{"formula": "shorted VN/PbZr0.5Ti0.5O3/VN ferroelectric capacitor (tetragonal P4mm film, all layers (001)-oriented)", "case": "17 cation planes thick, ending in PbO, ordered alloy, rock-salt VN strained to fit the film, abrupt single-domain model, planes counted from the interface that the polarization points away from", "xc": "r²SCAN+rVV10", "remark": "not checked against measurements", "plane-resolved DOS at E = E_F in cation plane no. 7 [per eV per cation]": 7.6e-05, "plane-resolved DOS at E = E_F in cation plane no. 8 [per eV per cation]": 0.00050, "plane-resolved DOS at E = E_F in cation plane no. 9 [per eV per cation]": 1.7e-05, "plane-resolved DOS at E = E_F in cation plane no. 10 [per eV per cation]": 1.5e-05, "plane-resolved DOS at E = E_F in cation plane no. 11 [per eV per cation]": 1.5e-05, "plane-resolved DOS at E = E_F in cation plane no. 12 [per eV per cation]": 2.1e-05}
{"formula": "3R-MoS2", "sg": "R3m", "case": "Ba on Mo's site", "xc": "DD-RSH-CAM", "(-1/0) defect level above the top of the valence band [eV]": 0.29, "(-1/0) defect level below the bottom of the conduction band [eV]": 1.04, "(-2/-1) defect level above the top of the valence band [eV]": 0.92, "(-2/-1) defect level below the bottom of the conduction band [eV]": 0.40}